Computed values

1. dimer-reconstructed Si(100)-(2×1) surface with each dimer atom capped by one Cl, etch step (*Ge)(*Si)(*SiCl)SiCl → the surface without it + SiCl2(g) (SiCl2 leaving, with its neighbour's Cl; Ge in place of one of the site's Si neighbours), 1.18 nm² slab cell: r²SCAN+rVV10 (remark: this method missed its lab check on barriers; for the first to leave a perfect terrace) activation energy barrier 4.90 eV, energy barrier of the back reaction from the adsorbed products 0.08 eV, overall energy barrier, desorption included (largest energy rise from any state to any later state) 5.42 eV
2. amorphous SiO2 with 4.1 OH/nm², reaction O-H* + SiMe3(NHSiMe3) → O-SiMe3* + SiMe3(NH2) (first ligand exchange), in-plane supercell area 1.45 nm²: ωB97M-V//r²SCAN+rVV10 (remark: r2SCAN+rVV10 missed its lab check on barriers; one patch of a glass that a learned potential made) transition-state energy relative to an intermediate 0.51 eV, ETS relative to separated reactants -0.63 eV, reverse barrier height with respect to the products in their adsorbed state 0.90 eV, overall activation energy, largest rise from any state to a later one, with desorption included 0.72 eV
3. amorphous Si3N4 with 4.3 NH2 and 4.3 NH per nm², reaction N-H* + HfCl4 → N-HfCl3* + HCl (first ligand exchange), 1.16 nm² cell: RPBE//r²SCAN+rVV10 (remark: r2SCAN+rVV10 missed its lab check on barriers; a lower path may exist; its edge-sharing tetrahedra may be unusually reactive; one patch of a glass that a learned potential made) ΔE‡ (from the adsorbed state) 1.11 eV, ETS relative to separated reactants 0.78 eV, Ea,rev (from an intermediate) -0.14 eV, overall activation energy, largest rise from any state to a later one, with desorption included 1.11 eV
4. hydroxylated α-Al2O3(0001), with 15.3 bridging OH per nm², reaction O-H* + HfCl4 → O-HfCl3* + HCl (first ligand exchange), 1.37 nm² cell: r²SCAN+rVV10 (remark: this method missed its lab check on barriers) ΔE‡ (from the adsorbed state) 1.09 eV, ETS relative to separated reactants -1.57 eV